Calculations on a (100) slab of Ba4SnF10 (space group I4/m, #87) (9.6 Å thick film) with hybrid DFT (HSE06) yield a theoretical lowest direct band-gap energy E_dir of 3.709 eV.

With hybrid DFT (HSE06), we obtain for a (010) slab of CdZnO2 (space group Pna21, #33) (10.3 Å thick film) a theoretical lowest direct band-gap energy E_dir of 2.084 eV.

With HSE03, we obtain for the (11-20) surface of Hf2CSe (space group R3m) (5.1 Å film) (remark: doubtful: the gap is so narrow that the bands may be crossed or inverted) a theoretical lowest direct band-gap energy E_dir of 0.122 eV.

With DFT (r2SCAN), we obtain for a (001) slab of Lu4Hf3O12 (space group P-1, #2) (12.4 Å thick film) a theoretical lowest direct band-gap energy E_dir of 3.776 eV.